Compound & Space group & Theory & Average distance d_avg from Ge to the 6 nearest atoms [Å] \\
\hline
Sn2HfGeO8 & P-1 & LDA & 1.914 \\